{"formula": "gaseous dmbd", "case": "name: 2,3-dimethyl-1,3-butadiene", "xc": "r2SCAN-D4//ωB97X-D3(BJ)", "adiabatic ionisation potential (AIP) [eV]": 8.16}
{"formula": "zincite (ZnO)", "case": "N interstitial, charge +2, spin 1/2, about Cs symmetry, nucleus: Zn with 3 O at 1.89 to 1.96 Å and 1 N at 1.97 Å, 1.97 Å from the atom with the most spin", "xc": "DD-PBE0 on HSE06 geometries", "remark": "this charge is never the stable one", "⁶⁷Zn electric quadrupole coupling e²qQ/h [MHz]": 27.6, "net unpaired spin inside the atomic Voronoi polyhedron [electrons]": 0.001}
{"formula": "amorphous Si3N4, surface groups: 4.3 NH2/nm² + 4.3 NH/nm²", "case": "reaction N-H* + HfCl4 → N-HfCl3* + HCl at a full inhibitor layer of benzenethiol (bound by PhSH + NH2* → C6H5S* + NH3; 3.4 per nm²), less one molecule per cell,, 1.16 nm² cell", "xc": "r2SCAN+rVV10", "remark": "one patch of a glass that a learned potential made; the slab has a lower form", "d(Hf–N) of the reacting pair at the TS [angstrom]": 2.24, "shorter reacting N-H distance at the transition state [angstrom]": 1.07, "longer reacting N-H distance at the transition state [angstrom]": 4.51, "d(Hf–Cl) of the reacting pair at the TS [angstrom]": 3.39, "d(H–Cl) of the reacting pair at the TS [angstrom]": 1.95}
{"formula": "one extra H2O molecule (intact or dissociated into two OH groups) in amorphous In-Ga-Zn-O (In:Ga:Zn = 1:4:1)", "case": "at a site beside a void where it rests at charge 0 as two hydroxyls, with O bonded to Ga at 1.84 Å, Zn at 2.09 Å, and O bonded to In at 2.21 Å, In at 2.26 Å, In at 2.44 Å, Fermi level at the conduction band minimum, against water vapour", "xc": "DFT (r2SCAN)", "remark": "a learned potential made the glass; not checked against measurements, and a related check on crystals missed; without dispersion; one site in one model", "E_form, charge state 0 [eV]": -1.25}
{"formula": "gas-phase reaction Ga(SH)3 → Ga(SH)2 + SH", "xc": "a collision-limit estimate on ωB97M(2)//PBE0-D3(BJ)", "remark": "not checked against measurements", "maximum possible log10 k∞ at 200 °C, k∞ in s⁻¹": -19.7, "maximum possible log10 k∞ at 300 °C, k∞ in s⁻¹": -13.2, "maximum possible log10 k∞ at 400 °C, k∞ in s⁻¹": -8.6}
{"formula": "cubic Y2O3", "sg": "Ia-3", "case": "Pb on Y's site, on the 8a site with 6 O neighbours at a mean 2.28 Å", "xc": "hybrid DFT (HSE06)", "remark": "this method missed its lab check", "upper limit of the stable charge-state range [e]": 1}
{"formula": "TiN (100), bare", "case": "reaction [CHO2]* + MoO2Cl2 → Cl* + [CHO2]MoO2Cl* at a full inhibitor layer of HCOOH (bound by HCOOH → CHO2* + ½ H2; 5.6 per nm²), 1.78 nm² cell", "xc": "optB88-vdW//r2SCAN+rVV10", "remark": "not checked against measurements; in the adsorbed product the ligand only bridges to the surface", "ΔE, separated reactants → adsorbed products [eV]": -0.23}
{"formula": "CH3CH2CH2CH3 adsorbed on C54-TiSi2(111) with Si termination", "xc": "rev-vdW-DF2", "remark": "this method missed its lab check", "surface binding energy of the adsorbate, Eb (negative if bound) [eV]": -0.37, "formation energy ΔEf with respect to gaseous CH4 and H2 [eV]": 1.58}
{"formula": "cleavage by HF2⁻ in water of the Si–N bond of a corner SiH-NH unit in the silicon nitride cage cluster Si4(NH)6 with its remaining corners capped by H", "case": "3 further explicit waters, etchant at 1 mol/L, associative path", "xc": "r2SCAN-D4/SMD//B3LYP-D4", "remark": "this method missed its lab check; the change with temperature is unreliable; ωB97M-V's Si-N barriers are far below those from measured etch rates", "log10 k (Eyring, per bond, k in s⁻¹, 80 °C, 1 M etchant)": 7.0}
{"formula": "N on O's site in amorphous Ga-Zn oxide (Ga:Zn = 5:1)", "case": "at an O site originally bonded to Ga at 1.83 Å, Ga at 1.86 Å, Ga at 1.93 Å, Fermi level at the conduction band minimum, against ½N2 and ½O2", "xc": "DD-PBE0", "remark": "a learned potential made the glass; not checked against measurements, and a related check on crystals missed; one site in one model", "E_form, charge state +1 [eV]": 6.63}
{"formula": "TaN", "sg": "P-6m2", "case": "Ru migration by the vacancy mechanism, on Ta's site, paired with a vacancy of Ta, rich limits set by the pure elements or spontaneous vacancies, ignoring other compounds", "xc": "PBEsol on r2SCAN geometries", "remark": "the same calculation in r2SCAN missed its lab check; diffusion in real samples may be far faster", "activation energy of diffusion with equilibrium vacancies, Ta-rich [eV]": 6.27, "activation energy of diffusion with equilibrium vacancies, N-rich [eV]": 3.60}
{"formula": "Pca2₁ HfO2 with 12.5% Tb on cation sites, compensated by vacancies on 3.12% of O sites", "case": "stress-free, one quasi-random Hf28Tb4O62 cell, single domain, axis 1 the long one and 3 along the polarization as counted from fluorite", "xc": "hybrid DFT (HSE06)", "remark": "not checked against measurements", "C44 [GPa]": 80, "C55 [GPa]": 59, "C66 [GPa]": 102}
{"formula": "gaseous Hf(MeCp)(NMe2)⁻", "case": "doublet, anion of: (dimethylamido)(methylcyclopentadienyl)hafnium", "xc": "ωB97X-D3(BJ)", "shortest centre–ligand Hf–C bond distance [angstrom]": 2.474, "center-to-ligand d_max(Hf–C) [angstrom]": 2.625, "Hf-N internuclear distance [angstrom]": 2.093, "MeCp-Hf-N angle [degrees]": 174}
{"formula": "reaction Ru(EtCp)(dmpd)* → Ru(CH3C(CH)CHC(CH2)CH3)(EtCp)* + H* on Ru(0001) precovered with 7.5 NH per nm²", "case": "1.59 nm² cell, dmpd: 2,4-dimethylpentadienyl", "xc": "harmonic transition-state theory on r2SCAN+rVV10//rev-vdW-DF2", "remark": "the same calculation in rev-vdW-DF2 missed its lab check on clean surfaces' barriers; any barrier to entering the layer is left out; may be too fast, as any rise to the separated fragments isn't counted", "decadic logarithm of the reactive sticking coefficient at 300 °C in the absence of blocking by the layer": 0.0}
{"formula": "2D SnS (monolayer, SnS prototype)", "case": "at +2% biaxial strain, relaxed from a polar start", "xc": "HSE06 on r2SCAN+rVV10 geometries", "remark": "not checked against measurements", "2D polarization (in-plane) [pC/m]": 354, "mean effective charge of a metal cation over its polar off-centre shift [e]": 4.0}
{"formula": "RuAl", "sg": "Pm-3m", "case": "Zn migration by the vacancy mechanism, on Ru's site, paired with a vacancy of Ru", "xc": "PBEsol on r2SCAN geometries", "remark": "not checked against measurements", "Eb(solute–vacancy), with Eb > 0 for attraction [eV]": 0.25}
{"formula": "MFM capacitor of tetragonal (P4mm) KNbO3 (001) with its TiC(001) top and bottom electrodes shorted", "case": "16 cation planes thick, ending in NbO2 below and KO above, rock-salt TiC strained to fit the film, abrupt single-domain model, polarized away from the top interface", "xc": "r2SCAN+rVV10", "remark": "not checked against measurements", "bulk-averaged out-of-plane polar cation–anion offset Δz_bulk [angstrom]": 0.14}
{"formula": "polar orthorhombic HfO2 doped with 25% Zr (cation-site basis), dopant-ordered by filling adjacent cation planes perpendicular to the Pca2_1 c axis in turn", "case": "stress-free, Hf24Zr8O64 cell, uniform polarization reversal through the tetragonal structure", "xc": "r2SCAN+rVV10", "remark": "this method missed its lab check; real films switch at far lower fields", "Ec,int from the path's maximum slope, forward direction [MV/cm]": 17.2, "intrinsic coercive field from max. dE/dP along the path, backward switching [MV/cm]": 17.2}
{"formula": "Mg-Ti co-doped wurtzite Al0.67Sc0.33N with 8.33% Mg and 8.33% Ti on the cation sites", "case": "stress-free, one quasi-random Al24Sc16Ti4Mg4N48 cell, uniform polarization reversal through the layered hexagonal structure", "xc": "r2SCAN+rVV10", "volume per cation at the transition state [Å^3]": 22.75, "axial ratio c/a at the transition state": 1.311, "theoretical Eg (at the transition state) [eV]": 1.40}
{"formula": "2-atom Au cluster adsorbed on H-passivated Si(100)-2×1, one H bonded to every dimer atom", "case": "lowest form found, including any reaction with the surface", "xc": "DFT (PBEsol)", "remark": "the same calculation in r2SCAN+rVV10 missed its lab check; it reacts with the surface, and a lower structure may well be missing", "Eb/n relative to isolated adatoms (positive = attractive) [eV]": 0.59, "E/atom above the bulk metal [eV]": 0.84, "cluster binding energy per atom with respect to atoms in vacuum (> 0 if bound) [eV]": 2.89}
{"formula": "aqueous Si(OSiH3)2(OCH3)-OSiH3 + HF + H3O⁺ reaction (Si–O cleavage, SiO2 cluster model)", "case": "3 further explicit waters, etchant at 1 mol/L, its parts already together, associative path", "xc": "ωB97M-V/C-PCM//B3LYP-D4", "remark": "this method missed its lab check", "Gibbs energy ΔG of the post-reactive complex relative to the reactants at infinite separation (25 °C) [kJ/mol]": 24.9}
{"formula": "reactant complex of the gas-phase ligand exchange Ru(CH3)Cp(CO)2 + AlH3 → RuH(CH3)(CO)2 + AlH2Cp", "case": "singlet", "xc": "r2SCAN-D4//ωB97X-D3(BJ)", "remark": "not checked against measurements", "enthalpy relative to the separated reactants at 298 K [kJ/mol]": -45.2}
{"formula": "amorphous 1:1:2 indium-gallium-zinc oxide", "case": "O atom (of a hydroxyl; neighbours Zn at 1.97 Å (which has 4 O), Zn at 2.05 Å (4 O), In at 2.31 Å (5 O); H at 0.986 Å; 0.99 Å from the defect) at interstitial H (charge -1; as a hydroxyl; nearest metals Zn at 2.4 Å, Zn at 2.4 Å, Zn at 2.5 Å, Ga at 2.8 Å and In at 3.0 Å)", "xc": "HSE06 on r2SCAN geometries", "remark": "such values missed their lab check; a learned potential made the glass; it may ionize in a larger cell; metals trap two of the electrons, and in HSE06 such forms are almost never as stable as charge +1", "¹⁷O quadrupolar coupling constant C_Q [MHz]": -5.45, "asymmetry parameter η of the electric field gradient tensor": 0.43}
{"formula": "PtAl", "sg": "P2_13, No. 198", "case": "suspended (111)-oriented film, 1.13 nm in thickness,, 16 atomic layers, unlike faces with the top one Pt-terminated and cut 0.87 Å above the next Al layer, 300 K, current along [1-21]", "xc": "DFT (r2SCAN)", "remark": "not checked against measurements", "ballistic conductance divided by width (Gb/W) [G₀/nm]": 3.11, "ballistic conductance normalised to cross-sectional area [×10¹⁵ S/m²]": 0.214, "(G_bal/A)/(G_bal/A)_bulk": 1.07, "fraction of bulk conductivity at the same constant scattering time": 0.576}